compound  case  theory  remark  +1/0 trap level above the valence band edge of amorphous InGa3Zn2O8 [eV]
V_O–2F complex near the interface of a-HfO2 on a-InGa3Zn2O8  1.0 Å into the a-HfO2 from interface 1  HISS  one site in one model; one charge is only metastable; the glass itself may hold the carrier; the same calculation in HSE06 missed its lab check  0.48